Calculated properties

Task: estimate the r2SCAN-D4//ωB97X-D3(BJ) result for the gas-phase ion-pair formation e⁻ + AlMe2(nBu) → AlMe(nBu)⁺ + CH3⁻ + e⁻ (remark: not checked against measurements).
Answer: thermochemical threshold energy at 0 K 9.10 eV

Task: estimate the B2GP-PLYP-D3(BJ)//ωB97X-D3(BJ) result for OAc⁻ formation from Fe(OAc)2 by gas-phase DEA with loss of neutral Fe(OAc) (remark: not checked against measurements; a ground state's spin is unsure).
Answer: thermochemical threshold energy at 0 K 1.70 eV

Q: What does r2SCAN-D4//ωB97X-D3(BJ) give for the gas-phase dissociative ionization e⁻ + tmeda → (CH3)2NCH2CH2N(CH2)CH3 + H⁺ + 2 e⁻ (parent molecule: tetramethylethylenediamine)?
A: The thermochemical threshold energy at 0 K is 17.28 eV.

Q: What does PBE0-D3(BJ)//ωB97X-D3(BJ) give for the gas-phase dissociative ionization e⁻ + AcOMe → CH3OCO + CH3⁺ + 2 e⁻ (parent molecule: methyl acetate)?
A: The thermochemical threshold energy at 0 K is 13.95 eV.

Task: estimate the r2SCAN-D4//ωB97X-D3(BJ) result for the CFBr + I⁻ channel of DEA to gaseous CFBrI (remark: not checked against measurements).
Answer: thermochemical threshold energy at 0 K -1.46 eV

Q: What does CCSD(T)//ωB97X-D3(BJ) give for the neutral Cl loss channel in DEA to gaseous GaCl3(C2H4) leaving GaCl2(C2H4)⁻ as a loosely bound complex (remark: not checked against measurements)?
A: The thermochemical threshold energy at 0 K is 1.33 eV.

Q: What does PBE0-D3(BJ)//ωB97X-D3(BJ) give for the gas-phase dissociative ionization e⁻ + AlMe(NH2) → Al(NH2)⁺ + CH3 + 2 e⁻ (remark: not checked against measurements)?
A: The thermochemical threshold energy at 0 K is 10.10 eV.

Task: estimate the CCSD(T)//ωB97X-D3(BJ) result for CFBr2⁺ formation from gas-phase CFClBr2 (e⁻ + CFClBr2 → CFBr2⁺ + Cl + 2e⁻).
Answer: thermochemical threshold energy at 0 K 11.17 eV